First-principles data

According to PBEsol ΔSCF on r2SCAN+rVV10 geometries, an O atom (in a molecule with no bond to the surface; bonded to H and C; donating an H bond to O) of intact adsorbed HCOOH on amorphous SiO2 with 4.1 OH per nm² (coverage 0.69 per nm²) (remark: its lab check passed, but had no case like this; one small patch, and a learned potential made the glass; the surface is metastable, as it has a lower form) has an O 1s BE (vs. E_vac of the adsorbate-free surface, one-point calibration to experiment) of 540.01 eV and an O 1s binding energy shift relative to the substrate peak of 1.84 eV.
According to r2SCAN ΔSCF on r2SCAN+rVV10 geometries, an O atom (bonded to H and C; donating an H bond to O) of intact adsorbed HCOOH on amorphous HfO2 with a surface OH density of 6.7 nm⁻² (adsorbate coverage of 0.84 per nm²) (remark: its lab check passed, but had no case like this; one small patch, and a learned potential made the glass; at best metastable, as a reacted form is lower) has an O 1s BE (vs. E_vac of the adsorbate-free surface, one-point calibration to experiment) of 538.31 eV, an O 1s binding energy shift relative to the substrate peak of 3.96 eV, an initial-state part of BE(O 1s) − BE(substrate O 1s) of 2.50 eV and a final-state term of ΔEB(O 1s) relative to the substrate peak of 1.46 eV.
According to HSE06 ΔSCF on r2SCAN+rVV10 geometries, a surface O atom (bonded to H and 2 Al, and to Hf of the adsorbate; donating 2 H bonds to O; 0.1 Å above the adsorbate-free surface's top heavy atom) beside the adsorbed product of the step O-H* + HfBr4 → O-HfBr3* + HBr on hydroxylated alpha-phase Al2O3 (0001) with 15.3 × 10¹⁴ bridging OH groups per cm² (adsorbate coverage of 0.73 per nm²) (remark: its lab check passed, but had no case like this; the product may have lower forms) has an O 1s BE (vs. E_vac of the adsorbate-free surface, one-point calibration to experiment) of 535.94 eV and an O 1s binding energy shift relative to the substrate peak of 1.79 eV.